Hf4MoPd (P4/mmm) by r2SCAN+SOC (remark: doubtful: it includes the strain energy of another functional's geometry) → energy of formation -0.22 eV per atom
Li₂YScS₄ (#10) by PET-OMat-S (machine-learned potential) → energy of formation -1.82 eV per atom
La₃SnO (#221) by LDA → energy of formation -1.64 eV per atom
LaAgGa₂Al (#119) by BEEF-vdW → energy of formation -0.48 eV per atom
CaAg₃Ga₂ (#65) by vdW-DF2 → energy of formation -0.19 eV per atom
Ni2AgSn (P63/mmc) by LDA → energy of formation -0.04 eV per atom
yttrium indium oxide (#161) by HSE06 → energy of formation -2.64 eV per atom
BaSnS₃ (#12) by r2SCAN → energy of formation -1.31 eV per atom